With r2SCAN+D3(BJ), we obtain for monoclinic C6N6O3 (#4) (4 GPa) an electron effective mass m* of 2.13 m₀.

Calculations on orthorhombic LiCdCl3 (#36) (using the LiZnCl3 cell parameters) with r2SCAN+D3(BJ) yield an electron effective mass m* of 0.49 m₀.

With MVS, we obtain for rhombohedral C3H12InN (#160) an electron effective mass m* of 1.37 m₀.

Calculations on cubic CaTiF6 (#225) (+2% biaxial strain parallel to (001), zero out-of-plane strain) with DFT-r2SCAN (remark: doubtful) yield an electron effective mass m* of 5.51 m₀.

With HSE06+D3, we obtain for triclinic C18H4F4N4S4 (#2) (1 GPa) (remark: doubtful) an electron effective mass m* of 1.93 m₀.

Calculations on hexagonal NaNbS2 (#187) (-3% biaxial strain parallel to (0001), zero out-of-plane strain) with LDA+SOC yield an electron effective mass m* of 0.45 m₀.

With TASK, we obtain for orthorhombic CAuClSe (#63) (biaxially strained by -1% in the (010) plane) an electron effective mass m* of 0.99 m₀.

With rev-vdW-DF2, we obtain for hexagonal YHI2 (#194) (remark: doubtful) an electron effective mass m* of 0.71 m₀.

Calculations on triclinic Cu2ZnCdGa2S6 (#1) (biaxially strained by -1.2% in the (001) plane) with DFT-r2SCAN yield an electron effective mass m* of 0.17 m₀.

Calculations on alpha-CsPbBr3 (uniaxially strained by -4.5% along [001]) with DFT-PBEsol yield an electron effective mass m* of 0.18 m₀.

With DFT-r2SCAN, we obtain for monoclinic GaAlBP3 (#8) an electron effective mass m* of 0.36 m₀.

With DFT-r2SCAN, we obtain for rhombohedral CsLiInBi (#160) (remark: doubtful) an electron effective mass m* of 0.35 m₀.

With DFT-PBEsol, we obtain for Ca2MnO3 (Immm) an electron effective mass m* of 1.34 m₀.

With rev-vdW-DF2, we obtain for triclinic HfZrPdS6 (#1) (biaxially strained by -2% in the (010) plane) an electron effective mass m* of 0.48 m₀.

With DFT-HSE06, we obtain for orthorhombic B8P6SbAs (#38) (uniaxially strained by -1.2% along [001]) an electron effective mass m* of 0.29 m₀.

Calculations on C6H12N2PdS4 (P-1) (-3% biaxial strain in the (100) plane) with r2SCAN+D3(BJ) (remark: doubtful) yield an electron effective mass m* of 7.05 m₀.

With r2SCAN+D3(BJ), we obtain for trigonal In3Ga5Se5S3 (#156) (biaxially strained by +1.5% in the (0001) plane) an electron effective mass m* of 0.15 m₀.

Calculations on tetragonal KAlSiO4 (#82) (-1.5% biaxial strain parallel to (001), zero out-of-plane strain) with DFT-PBEsol yield an electron effective mass m* of 0.50 m₀.

With optB88-vdW, we obtain for triclinic PdS2Br6 (#2) (2 GPa) an electron effective mass m* of 0.46 m₀.

With r2SCAN+rVV10, we obtain for triclinic NiTa2Cl12 (#2) (remark: doubtful) an electron effective mass m* of 3.94 m₀.

Calculations on tetragonal MgZn4S4Te (#119) with DFT-r2SCAN yield an electron effective mass m* of 0.20 m₀.

Calculations on trigonal HfSn2SSe5 (#156) (uniaxially strained by +1.5% along [1-100]) with vdW-DF (remark: doubtful: the differences between the cells may be largely numerical noise or rounding) yield an electron effective mass m* of 0.43 m₀.

Calculations on Mo2O2ICl7 (P1) (-1.5% biaxial strain in the (100) plane) with r2SCAN+rVV10 yield an electron effective mass m* of 1.33 m₀.

Calculations on In2GaAl2As5 (I-4m2) with mBEEF yield an electron effective mass m* of 0.07 m₀.